First-principles data

unsupported (111) nanosheet comprising 5 cationic layers of m-HfO2 (P21/c), in-plane lattice constants optimized, areas taken before relaxation, unpassivated by r2SCAN+rVV10 (remark: not checked against measurements) => lower principal in-plane strain from the bulk's lattice (positive if tensile) -2.36 %, higher principal in-plane strain from the bulk's lattice (positive if tensile) 0.17 %, energy gained by relaxing the in-plane lattice 19.2 meV per cation
vacuum-separated Hf0.5Zr0.5O2 (011) slab containing 8 cation planes and constructed from the non-centrosymmetric orthorhombic structure (space group Pca2_1), polar axis c, Hf and Zr in alternate planes, in-plane lattice relaxed, with areas as cut, with 1 × (OH⁻ added on the positive face and H⁺ added on the negative face) per 37 Å² cell by r2SCAN+rVV10 (remark: not checked against measurements) => lower principal in-plane strain from the bulk's lattice (positive if tensile) -2.11 %, higher principal in-plane strain from the bulk's lattice (positive if tensile) 0.56 %, energy gained by relaxing the in-plane lattice 11.3 meV per cation
cubic ZrO2 (111) slab model (space group P-43m, 5 cation layers, no substrate), in-plane lattice relaxed, with areas as cut, bare, held to its symmetry by r2SCAN+rVV10 (remark: not checked against measurements; keeps its phase only while its symmetry is held) => lower principal in-plane strain from the bulk's lattice (positive if tensile) -2.59 %, higher principal in-plane strain from the bulk's lattice (positive if tensile) -2.59 %, energy gained by relaxing the in-plane lattice 38.7 meV per cation
a free-standing (001) film of 6 cation layers cut from θ (C2/m) Al2O3, indexed on a 11.8 × 2.9 × 5.6 Å cell, in-plane lattice relaxed, with areas as cut, bare by r2SCAN+rVV10 (remark: not checked against measurements; the film left that phase as it relaxed, and what it became depends on the search) => lower principal in-plane strain from the bulk's lattice (positive if tensile) -9.87 %, higher principal in-plane strain from the bulk's lattice (positive if tensile) -0.78 %, energy gained by relaxing the in-plane lattice 103.9 meV per cation